First-principles data

Crystal  Case  Theory  Remark  Log10 of the prefactor of the reaction from the adsorbed state in s⁻¹ (250 °C)  Log10 of the rate constant of the reaction from the adsorbed state in s⁻¹ (250 °C)
TiN(111), with a full layer of O in the places of the next N, and H on one O in three  reaction Ru(tmm)(CO)3 → Ru(tmm)(CO)2* + CO (Ru(tmm)(CO)3 = tricarbonyl(trimethylenemethane)ruthenium) at a full inhibitor layer of 3-hexyne (bound by hexyne + H* → C6H11*; 3.1 per nm²), 1.62 nm² cell, gas at 10 Pa  transition-state theory on r2SCAN+rVV10  not checked against measurements; from a constrained structure, not a true saddle; with estimated vibrations  13.3  -41.7
amorphous HfO2 with 6.7 F per nm²  reaction [C6H7N]* + HfCl4 → [C6H7N]·HfCl4 at a full inhibitor layer of aniline (bound by aniline → aniline*; 3.3 per nm²), less one molecule per cell,, 1.19 nm² cell, gas at 10 Pa  transition-state theory on r2SCAN+rVV10  not checked against measurements; one patch of a glass that a learned potential made; the slab has a lower form; with estimated vibrations  13.1  1.2
amorphous SiO2 with 4.1×10¹⁴ OH/cm²  reaction AlHMe2 → AlC2H6* + H* (AlHMe2 = hydridodimethylaluminium) at a full inhibitor layer of (dimethylamino)trimethylsilane (bound by SiMe3(NMe2) + H* → SiC3H9* + C2H7N; 2.8 per nm²), less one molecule per cell,, surface cell area 1.45 nm², p = 10 Pa  transition-state theory on r2SCAN+rVV10  not checked against measurements; one patch of a glass that a learned potential made; the slab has a lower form; with estimated vibrations  13.3  4.9
bare Cu(111)  reaction Hf(OiPr)4 → Hf(OiPr)3* + OiPr* (Hf(OiPr)4 = tetraisopropoxohafnium) at a full inhibitor layer of acetic acid (bound by AcOH → C2H3O2* + ½ H2; 6.7 per nm²), 1.48 nm² cell, gas at 10 Pa  transition-state theory on r2SCAN+rVV10  not checked against measurements; a higher saddle may lie on the way; a surface atom is drawn up, over an unknown barrier; from a constrained structure, not a true saddle; the inhibitors move aside, over an unknown barrier; with estimated vibrations  11.9  -12.9